Computed values

| compound | system | method | remark | ΔE_ads, reactive, from the gas phase (exothermic < 0) [eV] |
|---|---|---|---|---|
| SiH2Cl2 on the Ti-ended clean TiN(111) slab | coverage 1.08 per nm², reacted: split into SiH2 (on Ti) and 2 × Cl (on Ti), 2 Si-Cl bonds opened | rev-vdW-DF2 | the same calculation in r2SCAN+rVV10 missed its lab check; other products may be lower | -6.59 |
| tricarbonyl(2,3-dimethylbutadiene)ruthenium adsorbed on Ru(0001), with a quarter layer of O in hcp hollows (2×2) | coverage 0.99 per nm², reacted: split into RuC8H10O2 (on Ru) and CO (on Ru), 1 Ru-C bond opened | rev-vdW-DF2 | not checked against measurements; other products may be lower | -3.31 |
| HCl on Ge(100)-(2×1) where every dimer carries one OH on one atom and one H on the other, the OH always on the same side of the row | coverage 0.78 per nm², reacted: split into Cl (on Ge) and OH2 (with OH from the surface, unbound), 1 Cl-H bond opened | r2SCAN+rVV10 | not checked against measurements; other products may be lower | -1.23 |
| Zr(NMe2)4 adsorbed on Si0.5Ge0.5(100), with OH on each dimer's Si and H on its Ge, on alternate sides of the row | coverage 0.82 per nm², reacted: ZrC8H25N4 (with H from the surface, on O) | RPBE-D3//r2SCAN+rVV10 | not checked against measurements; one random arrangement of the alloy; other products may be lower | -2.23 |
| CF2 on amorphous HfO2 (6.7 F per nm²) | coverage 0.84 per nm², reacted: split into CF (on Hf and O) and F (on Hf), 1 C-F bond opened | rev-vdW-DF2//r2SCAN+rVV10 | not checked against measurements; one small patch, and a learned potential made the glass; the surface is metastable, as it has a lower form; other products may be lower | -1.60 |
| N2O on the α-cristobalite SiO2(101) facet with 4.9 Si–CH3 moieties per nm² | coverage 0.61 per nm², reacted: CH3N2O (with CH3 from the surface, on Si) | ωB97M-V//r2SCAN+rVV10 | not checked against measurements; other products may be lower | -0.67 |
| MoO2Cl2 adsorbed on the bare (0001) facet of Co | coverage 1.19 per nm², reacted: split into MoO2Cl (on Co) and Cl (on Co), 1 Mo-Cl bond opened | rev-vdW-DF2 | the same calculation in r2SCAN+rVV10 missed its lab check; other products may be lower | -2.62 |
| HfCl4 on unpassivated amorphous Al2O3 | coverage 0.90 per nm², reacted: split into HfCl3 (on Al and O) and Cl (on Al), 1 Hf-Cl bond opened | RPBE-D3//r2SCAN+rVV10 | not checked against measurements; one small patch, and a learned potential made the glass; other products may be lower | -2.64 |
| XeF2 on Si(100)-(2×1) with each dimer atom capped by a single F | coverage 0.85 per nm², reacted: split into Xe (unbound) and 2 × F (on Si), 2 Xe-F bonds opened | HSE06-D3//r2SCAN+rVV10 | not checked against measurements; other products may be lower | -7.10 |
| F2 adsorbed on the clean NiSi(010) surface, indexed in the Pnma setting with b shortest | coverage 0.89 per nm², reacted: split into 2 × F (on Si), 1 F-F bond opened | r2SCAN+rVV10 | not checked against measurements; the thin slab distorts; the surface is metastable, as it has a lower form | -9.40 |
| SiCl4(ads) on surface-fluorinated wurtzite-structure ZnO(10-10) with 11.9 F per 100 Å² | coverage 0.75 per nm², reacted: split into SiCl3 (on O) and Cl (on Zn), 1 Si-Cl bond opened | RPBE-D3//r2SCAN+rVV10 | not checked against measurements; the surface is metastable, as it has a lower form; other products may be lower | -0.68 |
| CO2 adsorbed on the bare (110) facet of Mo | coverage 0.89 per nm², reacted: split into O (on Mo) and CO (on Mo), 1 C-O bond opened | r2SCAN+rVV10 | this method missed its lab check; other products may be lower | -3.40 |
| atomic N adsorbed on bare rutile TiO2(110) | coverage 0.87 per nm², reacted: NO (with O from the surface, on Ti) | r2SCAN+rVV10 | not checked against measurements; depends on the slab's thickness; other products may be lower | -1.34 |
| SiH3(NEt2) adsorbed on bare cubic TaN(100), distorted | coverage 0.65 per nm², reacted: split into SiC4H11N (on N and Ta) and 2 × H (on Ta), 2 Si-H bonds opened | rev-vdW-DF2 | the same calculation in r2SCAN+rVV10 missed its lab check; the thin slab distorts; the surface is metastable, as it has a lower form; other products may be lower | -2.18 |
| SiMe3Cl adsorbed on bare bixbyite Y2O3(111) | coverage 0.52 per nm², reacted: split into SiC3H9 (on O and Y) and Cl (on Y), 1 Si-Cl bond opened | r2SCAN+rVV10 | not checked against measurements; other products may be lower | -3.74 |
| SiCl4* on bixbyite In2O3(111) fluorinated to 10.1 F per nm² | coverage 0.56 per nm², reacted: split into SiFCl2 (with F from the surface, on In and O) and 2 × Cl (on In), 2 Si-Cl bonds opened | rev-vdW-DF2//r2SCAN+rVV10 | not checked against measurements; one of several forms of this termination; other products may be lower | -1.68 |
| NF3 adsorbed on the bare (111) facet of Cu | coverage 1.14 per nm², reacted: split into NF (on Cu) and 2 × F (on Cu), 2 F-N bonds opened | r2SCAN+rVV10 | this method missed its lab check; other products may be lower | -4.69 |
| SiMeCl3 adsorbed on hydroxylated monoclinic ZrO2(-111), with 4.5 bridging OH per nm² | coverage 0.75 per nm², reacted: split into SiCH3Cl2 (on O and Zr) and Cl (on Zr), 1 Si-Cl bond opened | ωB97M-V//r2SCAN+rVV10 | not checked against measurements; other products may be lower | -2.57 |
| Zr(NMe2)4 adsorbed on 4H-SiC(0001), with one OH on each top Si atom | coverage 1.02 per nm², reacted: ZrC8H26N4 (with H2 from the surface, on O) | RPBE-D3//r2SCAN+rVV10 | not checked against measurements; an idealized termination; other products may be lower | -2.45 |
| W(CO)6 on an initially clean (111) surface of CoSi2, topmost layers Si-Co-Si | coverage 0.91 per nm², reacted: split into WC5O5 (on Co and Si) and CO (on Co), 1 W-C bond opened | rev-vdW-DF2 | not checked against measurements; other products may be lower | -1.85 |
| Si2H6 adsorbed on bare rutile SnO2(110) | coverage 0.78 per nm², reacted: split into 2 × SiH3 (on O), 1 Si-Si bond opened | RPBE-D3//r2SCAN+rVV10 | not checked against measurements; electrons probably enter the slab's conduction band, so it's sensitive to the cell and method; depends on the slab's thickness; other products may be lower | -3.67 |
| SiH3Cl on the 0.25 ML fcc-O (2×2) precovered Ir(111) surface | coverage 0.98 per nm², reacted: split into SiCl (on Ir and O), 2 × H (on Ir) and OH (with O from the surface, unbound), 3 Si-H bonds opened | rev-vdW-DF2 | not checked against measurements; other products may be lower | -3.99 |
| atomic O adsorbed on GaAs(100)-(2×2), ending in As dimers with one H each | coverage 0.78 per nm², reacted: OH (with H from the surface, on As) | rev-vdW-DF2//r2SCAN+rVV10 | not checked against measurements; other products may be lower | -5.19 |
| HBr adsorbed on bare Rh(111) | coverage 1.01 per nm², reacted: split into Br (on Rh) and H (on Rh), 1 Br-H bond opened | RPBE | the same calculation in r2SCAN+rVV10 missed its lab check; other products may be lower | -1.57 |